First-principles data

BaSrAg2Zn2 (P-3m1, #164) | PBEsol | ρλ along the c-axis: 29.55 10⁻¹⁶ Ω m² | ν_H: 0.359 | polycrystalline longitudinal sound velocity: 2.920 km/s | isotropic aggregate V_S: 1.370 km/s | Θ_D (elastic): 154.6 K
Zr4CdGa (I422), -2% uniaxial strain along [110] | HSE06 (remark: without LO-TO splitting) | top zone-centre optical mode: 257 cm⁻¹